Simulation summary

crystal & system & functional & remark & ΔBE(Hf 4f7/2) vs. the substrate peak [eV] & initial-state term of ΔEB(Hf 4f7/2) relative to the substrate line [eV] & final-state term of ΔEB(Hf 4f7/2) relative to the substrate peak [eV] \\
\hline
clean (001)-oriented monoclinic HfO2 surface & surface Hf atom (bonded to 4 O, and to F of the adsorbate; 0.9 Å below the adsorbate-free surface's top heavy atom) beside intact adsorbed BF3, surface concentration Γ = 0.95 nm⁻² & r²SCAN ΔSCF on r²SCAN+rVV10 geometries & its lab check passed, but had no case like this; the surface is metastable, as it has a lower form; partly dissociated, with a bond stretched by over 18%; at best metastable, as a reacted form is lower; a bond of the surface opens; less sure for a transition metal in a compound & 0.27 & -0.07 & 0.34 \\